First-principles data

Compound, Case, Functional, Surface energy [J m⁻²]
C14 HoOs2, (10-12) surface plane, DFT (r2SCAN), 2.26